{"compound": "BaFrS₄Sb", "space_group": "P2₁/m, no. 11", "method": "r²SCAN+rVV10", "electron effective mass [mₑ]": 0.76}
{"compound": "SiPBr", "space_group": "Pmn21", "method": "r²SCAN+rVV10", "electron effective mass [mₑ]": 0.36}